Simulation summary

Ti5N2 [C2/c], (100) surface, ending in half a plane of Ti over Ti and N by r²SCAN -> workfunction 3.89 eV
LaCr₄Al₈ [#139], (100) facet, Al termination above Al and 4 Cr by r²SCAN -> workfunction 4.52 eV
YPtAl [#62], (001) facet, Y termination above Pt by r²SCAN -> workfunction 3.20 eV
ZrVGe [#139], (103) facet, V termination above Ge by r²SCAN -> workfunction 4.01 eV